Task: estimate the mBEEF result for trigonal TaW₂MoP₄ (space group P3m1, #156).
Answer: density of states N(E) averaged over approximately EF ± 0.2 eV 0.413 states/eV per atom

Q: What does LDA (VWN) give for tetragonal PtAu₂Cu₄ (space group I4/mmm, #139)?
A: The density of states N(E) averaged over approximately EF ± 0.2 eV is 0.322 states/eV per atom.

Q: What does PBEsol give for rhombohedral Zr₂VAl₃ (space group R3̄m, #166) (+2.4% strain along [0001], no Poisson relaxation)?
A: The density of states N(E) averaged over approximately EF ± 0.2 eV is 0.990 states/eV per atom, the spin polarisation near the Fermi level is -3.70 %, the maximum local spin moment is 0.347 μB, the E(ε) − E(0) is 7.016 meV per atom and the longitudinal stress in uniaxial tension (+) or compression (−) is 5.423 GPa.

Q: What does LDA give for orthorhombic ordered Ge₀.₂₅Sn₀.₆₂₅Si₀.₁₂₅ (space group Cmm2, #35) ((001) plane strained biaxially by -1.5%)?
A: The density of states N(E) averaged over approximately EF ± 0.2 eV is 0.123 states/eV per atom.

Q: What does HISS give for hexagonal Ni₂Co₃Pd (space group P6̄m2, #187) ((112̄0) plane strained biaxially by -0.5%) (remark: doubtful: the run may have ended in a false, metastable or unconverged electronic or spin state)?
A: The density of states N(E) averaged over approximately EF ± 0.2 eV is 0.265 states/eV per atom, the spin polarisation near the Fermi level is -11.65 %, the maximum local spin moment is 2.255 μB, the E(ε) − E(0) is -100.1 meV per atom and the half-trace of the in-plane stress tensor (compression negative) is 2.282 GPa.

Task: estimate the LDA result for L12 TiIr3 (space group Pm-3m).
Answer: density of states N(E) averaged over approximately EF ± 0.2 eV 0.650 states/eV per atom and average electron speed at the Fermi level 5.068 10⁵ m/s

Q: What does r2SCAN give for alpha-Ta2C (space group P-3m1)?
A: The density of states N(E) averaged over approximately EF ± 0.2 eV is 0.232 states/eV per atom, the orientationally averaged unscreened plasma frequency is 3.806 eV, the basal-plane Drude plasma energy ħω_p is 3.662 eV, the c-axis Drude plasma frequency is 4.079 eV, the orientation-averaged ρλ product is 22.46 10⁻¹⁶ Ω m² and the (ρλ)_ab is 24.10 10⁻¹⁶ Ω m².

Q: What does r2SCAN give for tetragonal Zr₂PdSb₃ (space group P4̄m2, #115)?
A: The density of states N(E) averaged over approximately EF ± 0.2 eV is 0.460 states/eV per atom, the orientationally averaged unscreened plasma frequency is 3.853 eV, the basal-plane Drude plasma energy ħω_p is 4.600 eV, the c-axis Drude plasma frequency is 1.486 eV, the orientation-averaged ρλ product is 20.01 10⁻¹⁶ Ω m² and the (ρλ)_ab is 14.60 10⁻¹⁶ Ω m².

Task: estimate the SCAN+rVV10 result for monoclinic PtNiSe₄ (space group C2/m, #12).
Answer: density of states N(E) averaged over approximately EF ± 0.2 eV 0.357 states/eV per atom

Task: estimate the PBEsol result for monoclinic Hf₂TiZrN₄ (space group P2/m, #10).
Answer: density of states N(E) averaged over approximately EF ± 0.2 eV 0.356 states/eV per atom, polycrystalline shear modulus in the Voigt-Reuss-Hill approximation 170.7 GPa, VRH-averaged elastic modulus E 424.2 GPa, polycrystalline Poisson's ratio ν (Hill average) 0.242, aggregate compressional wave velocity VP 6.957 km/s and transverse elastic wave velocity in the polycrystal 4.057 km/s

Q: What does HSE06 give for rhombohedral CaPdZnGa (space group R3m, #160)?
A: The density of states N(E) averaged over approximately EF ± 0.2 eV is 0.415 states/eV per atom and the average electron speed at the Fermi level is 7.174 10⁵ m/s.

Task: estimate the OFR2 result for tetragonal MnFeGa (space group I4mm, #107).
Answer: density of states N(E) averaged over approximately EF ± 0.2 eV 0.912 states/eV per atom, average electron speed at the Fermi level 1.936 10⁵ m/s, spin polarisation near the Fermi level 67.65 % and maximum local spin moment 2.591 μB

Q: What does SCAN give for orthorhombic AgPtCuAl (space group Pmmm, #47)?
A: The density of states N(E) averaged over approximately EF ± 0.2 eV is 0.339 states/eV per atom and the average electron speed at the Fermi level is 7.659 10⁵ m/s.

Task: estimate the LDA result for tetragonal ZrPd₂Si₂ (space group I4/mmm, #139).
Answer: density of states N(E) averaged over approximately EF ± 0.2 eV 0.533 states/eV per atom

Q: What does r2SCAN give for tetragonal Ti₅TaSb₂ (space group P4̄m2, #115)?
A: The density of states N(E) averaged over approximately EF ± 0.2 eV is 1.485 states/eV per atom.

Task: estimate the mTASK result for HfNb2Se5Te (space group Cm).
Answer: density of states N(E) averaged over approximately EF ± 0.2 eV 0.469 states/eV per atom

Q: What does HISS+SOC give for orthorhombic CuZnSb (space group Cmcm, #63) (remark: doubtful)?
A: The density of states N(E) averaged over approximately EF ± 0.2 eV is 0.258 states/eV per atom.

Q: What does LDA give for cubic Sc₃Ge (space group Pm3̄m, #221)?
A: The density of states N(E) averaged over approximately EF ± 0.2 eV is 1.564 states/eV per atom and the average electron speed at the Fermi level is 2.152 10⁵ m/s.

Task: estimate the r2SCAN result for hexagonal TaZrCN (space group P6₃mc, #186) (lattice parameters set to TaNbCN values).
Answer: density of states N(E) averaged over approximately EF ± 0.2 eV 0.238 states/eV per atom

Q: What does revTPSS give for tetragonal Lu₂ZrIn (space group P4/mmm, #123)?
A: The density of states N(E) averaged over approximately EF ± 0.2 eV is 0.919 states/eV per atom and the average electron speed at the Fermi level is 3.413 10⁵ m/s.

Task: estimate the rMS-RPBEl result for LaNiPdAs2 (space group I-4m2) (+1% biaxial strain in the (110) plane).
Answer: density of states N(E) averaged over approximately EF ± 0.2 eV 0.407 states/eV per atom, E(ε) − E(0) 1.574 meV per atom and half-trace of the in-plane stress tensor (compression negative) 1.359 GPa

Q: What does HSE12s give for W8Hg (space group I4/mmm)?
A: The density of states N(E) averaged over approximately EF ± 0.2 eV is 0.566 states/eV per atom.

Task: estimate the r2SCAN result for tetragonal Sc₅Ni₃ (space group P4/mmm, #123).
Answer: density of states N(E) averaged over approximately EF ± 0.2 eV 0.882 states/eV per atom

Task: estimate the LDA result for hexagonal Ir₂B₃ (space group P6₃/mmc, #194).
Answer: density of states N(E) averaged over approximately EF ± 0.2 eV 0.226 states/eV per atom

Task: estimate the r2SCAN result for orthorhombic CuNi₃Al₄ (space group Cmmm, #65).
Answer: density of states N(E) averaged over approximately EF ± 0.2 eV 0.307 states/eV per atom

Q: What does WC give for L12 TiPd₃ (uniaxial [111] strain of +1.5%) (remark: doubtful: the average over energy may be far from the value at the Fermi level itself, and can even change the other way)?
A: The density of states N(E) averaged over approximately EF ± 0.2 eV is 0.605 states/eV per atom and the average electron speed at the Fermi level is 1.993 10⁵ m/s.

Task: estimate the HSE06 result for CuPbBi (space group F-43m).
Answer: density of states N(E) averaged over approximately EF ± 0.2 eV 0.209 states/eV per atom, average electron speed at the Fermi level 5.647 10⁵ m/s, polycrystalline shear modulus in the Voigt-Reuss-Hill approximation 17.72 GPa, VRH-averaged elastic modulus E 48.13 GPa, C11 107.5 GPa and C12 31.12 GPa

Task: estimate the HISS result for orthorhombic VCu₅ (space group Cmmm, #65) (remark: not the ground state; doubtful: the cell isn't fully relaxed).
Answer: density of states N(E) averaged over approximately EF ± 0.2 eV 0.235 states/eV per atom, spin polarisation near the Fermi level -27.33 % and maximum local spin moment 2.497 μB

Q: What does BLYP give for NbTa3 (space group Immm) (at 8 GPa)?
A: The density of states N(E) averaged over approximately EF ± 0.2 eV is 1.402 states/eV per atom and the average electron speed at the Fermi level is 4.512 10⁵ m/s.

Q: What does r2SCAN+rVV10 give for orthorhombic Au₂Si (space group Cmc2₁, #36)?
A: The density of states N(E) averaged over approximately EF ± 0.2 eV is 0.120 states/eV per atom.

Q: What does HSE06 give for orthorhombic LaNiO₃ (space group Imma, #74)?
A: The density of states N(E) averaged over approximately EF ± 0.2 eV is 0.176 states/eV per atom.

Q: What does optB86b-vdW give for tetragonal ScNb₂Si (space group P4/mmm, #123) (lattice parameters set to ScNb₂Al values)?
A: The density of states N(E) averaged over approximately EF ± 0.2 eV is 0.867 states/eV per atom.